When a Si dangling bond (backed by three Si, a centre of the Pb family) near the interface of SiO2 on Si(110) (0.9 Å into the Si from interface 1, total charge 0, reaction: Si• + H2S → Si-SH + H) is calculated with DFT (r2SCAN) (remark: one path at one site in one model; the bonds that change differ from those named; the released atom ends up bonded, not free; not checked against measurements), the energy of the transition state relative to the neutral dangling bond alone and H2S in the gas is 0.95 eV.
We ran hybrid DFT (HSE06) on a Si dangling bond (backed by two Si and one O) near the interface of Al2O3 on Si(001) (0.6 Å into the Si from interface 1, the upper (001) face of Si against Al2O3, total charge 0, reaction: Si• + H2S → Si-SH + H) (remark: one path at one site in one model; the bonds that change differ from those named; the released atom ends up bonded, not free; only one step of a longer route, starting from an intermediate; not checked against measurements) and found that its energy of the transition state relative to the neutral dangling bond alone and H2S in the gas is 1.22 eV and its energy of the final state relative to the neutral dangling bond alone and H2S in the gas is 0.99 eV.